crystal	space group	theory	imaginary dielectric function ε2 (interband only) at 3 eV	imaginary dielectric function ε2 (interband only) at 5 eV
ZrNbSi2	Pmc21	DFT (r2SCAN)	14	12